SevenNet-0 (machine-learned potential) gives Zr$_{2}$Nb$_{2}$CN$_{3}$ (11$\bar{2}$0) (space group R3m) (film thickness 6.4 Å) a surface energy per unit area of 1.90 J m-2.
DFT (r2SCAN) gives the (100) surface of UNi2As2 (space group P4/nmm) (6.2 Å film) (remark: doubtful: it includes the strain energy of another functional's geometry) a surface energy per unit area of 1.01 J m-2.